r²SCAN on HSE06 geometries run on monoclinic HfO2 [P21/c], interstitial Ta, charge +2, spin 1/2, about C1 symmetry, nucleus: O with 1 Ta at 2.12 Å and 4 Hf at 2.13 to 2.44 Å, 2.12 Å from the atom with the most spin finished: net spin on the atom (in its Voronoi cell) = 0.025 electrons
RPBE ΔSCF on r²SCAN+rVV10 geometries run on bare (0001)-oriented ruthenium surface, N atom (bonded to 2 C and Si, and to Ru of the surface; one of 3 alike) of intact adsorbed SiH(NMe2)3, surface coverage 0.99 nm⁻² (remark: its lab check passed, but had no case like this; at best metastable, as a reacted form is lower) finished: core-level N 1s binding energy (from the Fermi level, calibrated to one measured line) = 399.66 eV
B2GP-PLYP-D3(BJ)//ωB97X-D3(BJ) run on gas-phase ion-pair formation e⁻ + GaMe2(tBu) → GaMe2⁻ + tBu⁺ + e⁻ (remark: not checked against measurements) finished: thermochemical threshold energy at 0 K = 8.52 eV
CCSD(T)//PBE0-D3(BJ) run on gas-phase reaction Ga(hfac) → Ga + hfac, hfac: hexafluoroacetylacetonato (remark: not checked against measurements) finished: bond dissociation enthalpy at 298 K = 440.7 kJ/mol
HSE06-D3(BJ)//r²SCAN+rVV10 with a ωB97M-V cluster correction run on β-Si3N4(0001) with 6.0 NH2 and 6.0 NH per nm², etch step (*N)2(*NH)Si(OCH3) + H2O(g) → (*N)2Si(OCH3)(OH)···*NH2 (H2O adding across the Si-N back bond (to *NH)), 1.50 nm² cell (remark: r2SCAN+rVV10 missed its lab check on barriers) finished: activation barrier (from the adsorbed state) = 2.05 eV, transition-state energy (relative to the separated reactants) = 1.59 eV, reverse barrier = 0.70 eV
PBEsol ΔSCF on r²SCAN+rVV10 geometries run on hydroxylated α-Al2O3(0001), with 15.3 bridging OH per nm², C atom (bonded to 3 H and C; one of 8 alike) of intact adsorbed Ti(OiPr)4, coverage 0.73 per nm² (remark: its lab check passed, but had no case like this) finished: core-level C 1s binding energy (from the vacuum level of the adsorbate-free surface, calibrated to one measured line) = 289.40 eV
transition-state theory with Eckart tunneling on PBE0-D3(BJ)//ωB97X-D3(BJ) run on gas-phase abstraction Al(CH3CH(CH3)O)(CH3)2 + CH3 → Al(CH3CH(CH2)O)(CH3)2 + CH4 finished: log10 of the rate constant in cm³ molecule⁻¹ s⁻¹ (100 °C, high-pressure limit) = -18.5, log10 of the rate constant in cm³ molecule⁻¹ s⁻¹ (200 °C, high-pressure limit) = -17.7, log10 of the rate constant in cm³ molecule⁻¹ s⁻¹ (300 °C, high-pressure limit) = -17.0, log10 of the rate constant in cm³ molecule⁻¹ s⁻¹ (400 °C, high-pressure limit) = -16.5
RPBE run on C [Fd3̄m], stretched along [111], otherwise unconstrained finished: true tensile stress (at 1% tensile strain) = 11.0 GPa, true tensile stress (at 2.5% tensile strain) = 26.2 GPa, true tensile stress (at 5% tensile strain) = 47.6 GPa, true tensile stress (at 7.5% tensile strain) = 64.0 GPa, true tensile stress (at 10% tensile strain) = 75.0 GPa, true tensile stress (at 12.5% tensile strain) = 79.1 GPa
PBEsol on r²SCAN geometries run on IrAl [Pm-3m], slip by [001] on (110), under 3% tensile strain along the plane's normal, counting the work against that constant stress (remark: not checked against measurements) finished: unstable stacking fault energy (also relaxed sideways) = 486 mJ/m²
a collision-limit estimate on CCSD(T)//PBE0-D3(BJ) run on gas-phase reaction IrCp(CO)(NMe3) → IrCp(NMe3) + CO (remark: not checked against measurements; a species has a lower, rearranged form) finished: log10 of an upper bound on the high-pressure rate constant in s⁻¹ (200 °C) = -11.5, log10 of an upper bound on the high-pressure rate constant in s⁻¹ (300 °C) = -6.2, log10 of an upper bound on the high-pressure rate constant in s⁻¹ (400 °C) = -2.5
r²SCAN + transition-state theory run on H at an interstitial site in amorphous In-Ga-Zn oxide (In:Ga:Zn = 1:3:6 at. ratio), 154-atom cell, configuration 4 (remark: a learned potential made the glass; the activation energy is too high, to judge by measurements) finished: log10 of the defect's diffusivity in cm²/s (at 100 °C, Fermi level at the conduction band minimum, with trapping at charge -1) = -14.2, log10 of the defect's diffusivity in cm²/s (at 200 °C, Fermi level at the conduction band minimum, with trapping at charge -1) = -11.5, log10 of the defect's diffusivity in cm²/s (at 300 °C, Fermi level at the conduction band minimum, with trapping at charge -1) = -9.8, log10 of the defect's diffusivity in cm²/s (at 400 °C, Fermi level at the conduction band minimum, with trapping at charge -1) = -8.6
PBE0-D3(BJ) run on gas-phase reaction SbH2(NiPr2) → SbH + HNiPr2 finished: magnitude of the transition state's imaginary frequency = 1438 cm-1, Sb-H distance in the transition state (breaking bond) = 1.800 Å, Sb-N distance in the transition state (breaking bond) = 2.200 Å, N-H distance in the transition state (forming bond) = 1.509 Å
PBE0-D3(BJ) run on gas-phase reaction SrBr2 → SrBr + Br finished: Sr-Br distance to the leaving ligand in the reactant = 2.753 Å, total Wiberg-Mayer bond order to the leaving ligand = 0.36, relaxed force constant of the bond that breaks = 109 N/m, Bader charge on the leaving ligand in the reactant = -0.81 e, electronic dissociation energy to unrelaxed fragments = 424 kJ/mol
ωB97M-V//r²SCAN+rVV10 run on SiH(NMe2)3 adsorbed on bare β-Ga2O3(010), coverage 0.73 per nm², reacted: split into SiC4H12N2 (on Ga and O), H (on Ga) and C2H6N (on Ga), 1 Si-H and 1 Si-N bonds opened (remark: not checked against measurements; the surface is metastable, as it has a lower form; other products may be lower) finished: reactive adsorption energy from the gas (negative if exothermic) = -3.90 eV
B3LYP-D4/C-PCM with 12 explicit outer waters run on aqueous [Mg(C2H4NO2)(H2O)4]⁺, octahedral, singlet, ligand bound by 1 amine N and 1 carboxyl O; ligand, in any protonation state: glycinate finished: mean bond length from Mg to the ligand's carboxyl O = 2.070 Å, mean bond length from Mg to the ligand's amine N = 2.197 Å, mean bond length from Mg to water = 2.102 Å, number of hydrogen bonds donated to the outer waters = 8, number of hydrogen bonds accepted from the outer waters = 4
DD-RSH-CAM run on HfZrO4 [P-1], interstitial Mg, an ordered alloy (remark: the guest may have taken a host atom's site; this charge state isn't settled) finished: distance from the Mg atom to its nearest neighbour, O (charge -2) = 1.92 Å
r²SCAN+rVV10 run on InSe (3 ML, AbbA BccB CaaC stacking), stacking listed bottom to top, anions in uppercase, under an out-of-plane electric field D/ε0, positive pointing up, fixed atomic positions, step = top minus bottom vacuum potential, excluding the drop of the applied field itself (remark: not checked against measurements) finished: electrostatic potential step at -2 V/nm = -4324.0 mV, electrostatic potential step at -1 V/nm = -2163.0 mV, electrostatic potential step at -0.4 V/nm = -866.1 mV, electrostatic potential step at 0 V/nm = -1.3 mV, electrostatic potential step at 0.4 V/nm = 863.5 mV, electrostatic potential step at 1 V/nm = 2160.4 mV
PBE0-D3(BJ)//ωB97X-D3(BJ) run on the reactant complex of the gas-phase ligand exchange Rh(CH2CHCH2)(CO)2 + AlCl3 → RhCl(CO)2 + Al(CH2CHCH2)Cl2, singlet (remark: not checked against measurements) finished: enthalpy at 298 K relative to the separated reactants = -103.6 kJ/mol
RPBE//rev-vdW-DF2 run on the reaction AlClF* → AlF* + Cl* on Al/Co-terminated CoAl(110) finished: activation barrier from the adsorbed reactant = 0.24 eV
ωB97M-V//ωB97X-D3(BJ) run on gaseous PtS⁻, anion of: platinum monosulfide finished: ground-state spin multiplicity = 2
PBEsol ΔSCF on r²SCAN+rVV10 geometries run on AlN(0001) with 0.75 ML NH₂ and 0.25 ML NH₃ together capping every top Al atom, surface N atom (bonded to 2 H and Al, and to Al of the adsorbate; accepting an H bond from N, donating 2 H bonds to N; 0.1 Å above the adsorbate-free surface's top heavy atom) beside intact adsorbed AlMe3, surface coverage 1.00 nm⁻² (remark: its lab check passed, but had no case like this; the slab has an unscreened polarization field; the slab's own field lowers the top's lines by roughly 0.55 eV against the substrate's) finished: core-level N 1s binding energy (from the vacuum level of the adsorbate-free surface, calibrated to one measured line) = 401.95 eV, core-level N 1s binding-energy shift (relative to the substrate's own line) = 1.11 eV
LDA on r²SCAN+rVV10 geometries run on Ta in place of Hf paired with N in place of O at the 180° domain wall on (010) in polar orthorhombic (Pca21) Hf0.5Zr0.5O2, charge state 0, 3-fold O site, defect positions (0, 0, 0) and (0.25, -0.25, 0.25) in the cell of the nonpolar parent phase, alternating cation layers along c, tetragonal pattern and polar-layer registry preserved, 1 defect/53 Å² of wall, O atoms stay in their cation tetrahedra as the wall advances (remark: not checked against measurements; the wall slides freely from some places) finished: highest overall climb for the wall to pass the defect (easier direction) = 0.229 eV, highest overall climb for the wall to pass the defect (harder direction) = 0.644 eV
LAK on r²SCAN geometries run on amorphous ternary oxide containing indium and zinc in a mole ratio of 1 to 1, O atom (neighbours Zn at 1.89 Å (which has 4 O), Zn at 1.90 Å (4 O), In at 2.04 Å (4 O); 3.15 Å from the defect) at an O vacancy (charge +1; the missing O was bonded to 1 In and 3 Zn; nearest metals In at 1.8 Å, Zn at 1.9 Å, Zn at 2.2 Å, Zn at 2.6 Å and Zn at 3.3 Å) (remark: a learned potential made the glass; it may ionize in a larger cell; this form is never the stable one in HSE06) finished: net s spin on the atom (in its PAW sphere) = 0.004 electrons, net p spin on the atom (in its PAW sphere) = 0.048 electrons
r²SCAN+rVV10 run on benzotriazole adsorbed on Si(100)-(2×1), with one OH and one H on each dimer, and every OH on the same side of the row, coverage 0.85 per nm², intact (remark: not checked against measurements) finished: adsorption energy (negative if bound) = -0.91 eV
DFT-r2SCAN run on InGaZnO₄ in a low-density amorphous state at 5.24 g/cm³, Ga atom (bonded to 4 O; 3.71 Å from the defect) at interstitial H (charge -1; as H on metal; nearest metals In at 1.7 Å, Ga at 2.7 Å, Zn at 3.0 Å, Zn at 3.3 Å and Ga at 3.5 Å) (remark: such values missed their lab check; a learned potential made the glass; usually not the lowest form at this charge) finished: quadrupole coupling C_Q of ⁷¹Ga = -12.8 MHz, field-gradient asymmetry η = 0.78
r²SCAN-D4//ωB97X-D3(BJ) run on formation of the WH₂F⁺/F⁻ ion pair in electron collisions with free WH₂F₂ molecules (remark: not checked against measurements; a ground state's spin is unsure) finished: thermochemical threshold energy at 0 K = 11.11 eV
rev-vdW-DF2//r²SCAN+rVV10 run on H2O adsorbed on zinc-blende ZnS(110), with one H2S for each top Zn, a third of them split into SH and H, adsorbed as the whole molecule, 0.82 per square nanometre (remark: not checked against measurements; the surface is metastable, as it has a lower form) finished: adsorption energy (negative if bound) = -0.47 eV
harmonic transition-state theory on RPBE//rev-vdW-DF2 run on RhCl(PF₃)₂* + Si* → Rh(PF₃)₂* + SiCl* over Rh(111) at an Si precoverage of 10.2 per nm², simulation cell of 1.57 nm² in the surface plane (remark: an adsorbed state may be short-lived; it may split as it lands; the surface itself rearranges; the barrier may be too low, as DFT didn't follow the whole path; may be too fast, as any rise to the separated fragments isn't counted) finished: log10 of the forward rate constant in s⁻¹ (200 °C, per site at unit coverages) = 7.0, log10 of the forward rate constant in s⁻¹ (300 °C, per site at unit coverages) = 8.0, log10 of the forward rate constant in s⁻¹ (400 °C, per site at unit coverages) = 8.7
optB88-vdW//rev-vdW-DF2 run on reaction Zr(CH2)* → Zr* + CH2* on Si-terminated ZrSi2(021) (axes c < a < b) (remark: the same calculation in rev-vdW-DF2 missed its lab check) finished: activation barrier from the adsorbed reactant = 0.79 eV
r²SCAN + dilute-defect thermodynamics run on Al3Hf [I4/mmm], Hf vacancy, D022 structure (remark: not checked against measurements) finished: effective formation energy at low temperature (stoichiometric crystal) = 2.10 eV
optB88-vdW//rev-vdW-DF2 run on Si₃H₈_ads → SiH₃SiH₂SiH₂_ads + H_ads on silicon-terminated Mo₅Si₃(110) (remark: the same calculation in rev-vdW-DF2 missed its lab check; it probably has a faster way to split; no saddle, as the path falls straight to the products; a reactant or product has no intact minimum; further bonds break past the saddle) finished: energy of the proposed path's top relative to the gas-phase reactant = -1.75 eV
PBE0-D3(BJ) run on gas-phase reaction ZnMe(nPr) → ZnMe + nPr (remark: the same calculation in ωB97M-V missed its lab check) finished: bond dissociation enthalpy at 298 K = 271.5 kJ/mol, reaction entropy at 298 K and 1 bar = 162 J/(mol K)